Computed values

Calculations on chlorine interstitial in a-InGaZnO4 (averaged across sites) with DFT (r2SCAN) (remark: a learned potential made the glass; not checked against measurements; a lower hop is often missed; one hop doesn't show how mobile it is) yield a smallest single-hop migration energy barrier for Cl at charge -1 of 1.20 eV.
With HISS, we obtain for one Cl atom replacing one O atom in amorphous In-Ga-Zn oxide (In:Ga:Zn atomic ratio 10:1:1) (averaged across sites) (remark: a learned potential made the glass; not checked against measurements; a lower hop is often missed; one hop doesn't show how mobile it is) a smallest single-hop migration energy barrier for Cl at charge +1 of 1.58 eV.
With DD-PBE0, we obtain for one F atom replacing one O atom in amorphous In-Ga-Zn oxide (In:Ga:Zn atomic ratio 1:4:1) (averaged across sites) (remark: a learned potential made the glass; not checked against measurements; a lower hop is often missed; one hop doesn't show how mobile it is) a smallest single-hop migration energy barrier for F at charge +1 of 1.60 eV.
With hybrid DFT (HSE06), we obtain for (H2)_i in amorphous In–Ga–Zn–O (In:Ga:Zn = 3:2:1) (averaged over void-adjacent sites) (remark: a learned potential made the glass; not checked against measurements) an E_mig of the lowest-barrier single jump of H2 at q = 0 of 0.91 eV.
Calculations on oxygen interstitial (O_i) in a-In-Ga-Zn-O with In:Ga:Zn = 5:1:6 (averaged across sites) with DD-PBE0 (remark: a learned potential made the glass; not checked against measurements; it may sooner change its charge at some sites; a lower hop is often missed) yield a lowest single-hop barrier (charge -2, the spare oxide ion moves on) of 0.77 eV.
Calculations on H interstitial in an amorphous Sn-Zn mixed oxide (Sn:Zn = 2:1 by moles of metal) (4 sites averaged, local shell Sn1Zn1) with hybrid DFT (HSE06) (remark: a learned potential made the glass; not checked against measurements; in r2SCAN it would probably ionise first at most sites; a larger cell would probably lower r2SCAN's barrier at some sites) yield a minimum single-hop migration barrier of H among metal sites, q = -1 of 0.76 eV.
With HSE06 (relaxed in HSE06), we obtain for Cl on O's site in amorphous In-Ga-Zn oxide (In:Ga:Zn = 2:1:1) (mean over sites) (remark: a learned potential made the glass; not checked against measurements; a lower hop is often missed; one hop doesn't show how mobile it is) a smallest single-hop migration energy barrier for Cl at charge +1 of 1.74 eV.